Computed values

crystal; system; functional; remark; result
substitutional W (for Ni) at the NiAl(110)‖Ta(110) coincidence interface with bcc Ta; one solute atom per 0.70 nm², matched at 2:3 surface cells, rotated by 0°, Ta strained by 0.1% and 0.1%; RPBE; "not checked against measurements; an idealized interface, with no sites tried inside the Ta"; ΔE_seg for the lowest-energy segregation site, bulk NiAl substitutional reference (negative = attractive) -0.75 eV
NiAl(110)/O-terminated α-quartz SiO₂(0001) coincidence interface with Mo substituted on Al sites; substituting for Al 3.5 Å from the interface plane, one solute atom per 1.74 nm², matched at 15:8 surface cells, rotated by 30°, SiO2 strained by 2.9% and 0.8%; DFT (r2SCAN); "not checked against measurements; an idealized interface, with no sites tried inside the SiO2; the partner has distorted"; ΔE_seg from a substitutional site in bulk NiAl (negative = attractive) -0.66 eV
Cl in place of Al at the metastable CSL interface of NiAl (110) and N-terminated wurtzite (B4) AlN (0001̄); substituting for Al 1.6 Å from the interface plane, one solute atom per 0.93 nm², matched at 8:11 surface cells, rotated by 12.4°, AlN strained by 3.7% and -2.7%; DFT (r2SCAN); "not checked against measurements; an idealized interface, with no sites tried inside the AlN; the clean interface may be only metastable; the solute relaxes over 1 Å off that site"; ΔE_seg from a substitutional site in bulk NiAl (negative = attractive) -2.84 eV
ruthenium on Al sites in the NiAl(110) / Ta-terminated WC-type TaN(0001) coincidence interface; one solute atom per 1.51 nm², matched at 13:20 surface cells, rotated by 16.1°, TaN strained by 1.5% and -0.6%; DFT-PBEsol; "not checked against measurements; an idealized interface, with no sites tried inside the TaN"; ΔE_seg for the lowest-energy segregation site, bulk NiAl substitutional reference (negative = attractive) -1.55 eV
tungsten atom replacing nickel at the Σ3 [11̄0](111) symmetric tilt grain boundary in NiAl of CsCl type; one solute atom per 0.57 nm²; DFT (r2SCAN); not checked against measurements; ΔE_seg for the lowest-energy segregation site, bulk NiAl substitutional reference (negative = attractive) -0.38 eV
W incorporated on an interfacial Ni lattice site in a commensurate NiAl(110)/Ru(0001) heterostructure; one solute atom per 0.93 nm², matched at 8:15 surface cells, rotated by 30°, Ru strained by -0.2% and -2.2%; DFT-PBEsol; "not checked against measurements; an idealized interface, with no sites tried inside the Ru"; ΔE_seg for the lowest-energy segregation site, bulk NiAl substitutional reference (negative = attractive) -0.93 eV